DFT results

WC predicts that rhombohedral CaAl2As2 (calcium aluminum arsenide) (R-3m) has a volume per atom of 23.2 Å³ per atom.